Computed values

r2SCAN predicts that Sm3VO7 (C2/m, No. 12) has a crystal density of 6.10 g/cm3.